Computed values

Calculations on trigonal Sn3Te2Se (P-3m1) with PET-OMat-S (machine-learned potential) (remark: without LO-TO splitting) yield a highest zone-center phonon of 138 cm-1. With HISS, we obtain for cubic Ni2Al3In (Pn-3m) a calculated band gap of 0.00 eV. Calculations on L10 NbIr (-1.5% strain applied along the [100] axis) with HSE06 yield a calculated band gap of 0.00 eV. When unstrained NbIr (phase not stated) is measured, the band gap is 0 eV (a metal, no gap). Calculations on tetragonal RbLiCdSe2 (I-4m2) with PET-MAD-S 1.6+D3(BJ) (machine-learned potential) yield a volume of 26.2 Å³/atom. With TM, we obtain for hexagonal VCoSi (P6_3mc) a calculated band gap of 0.00 eV. Calculations on tetragonal InGa4P2As3 (I-4m2) with r2SCAN yield a shear modulus (Hill average) of 46.28 GPa, a Young's modulus (Hill average) of 115.0 GPa, an elastic constant C11 of 144.3 GPa, an elastic constant C12 of 25.46 GPa and an elastic constant C13 of 53.25 GPa. With HSE06, we obtain for tetragonal CaMgLi (I4mm) a calculated band gap of 0.00 eV. With r2SCAN, we obtain for monoclinic CuZr2 (C2/m) (at a pressure of 5 GPa) a density of states within about 0.2 eV of the Fermi level of 0.906 states/eV per atom. Calculations on rhombohedral Rb2K2BeAsP (R3m) with r2SCAN yield a formation energy of -0.53 eV/atom. With PET-MAD-S 1.6 (machine-learned potential), we obtain for rhombohedral Ti2GaAl3 (R-3m) a formation energy of -0.39 eV/atom. Calculations on TiCu3 (Pmmn) (-1.5% uniaxial strain along [100]) with LDA yield a calculated band gap of 0.00 eV. Calculations on TiNb5 (Cmmm) with HSE06 yield a formation energy of 0.03 eV/atom.